Calculated properties

La3 Sb1(311) surface in Pm$\bar{3}$m, cubic, slab thickness = 8.9 Å
functional: vdW-DF3-opt1
remark: doubtful: it includes the strain energy of another functional's geometry
surface formation energy: 1.0 J m-2

O2 Si1 in Cmc2$_1$, orthorhombic, neutral Ar interstitial (Ar$_{\mathrm{i}}$), 24-atom supercell, O-rich conditions
functional: DFT-LDA
remark: doubtful: it includes the strain energy of another functional's geometry
ΔE$_f$: 0.0 eV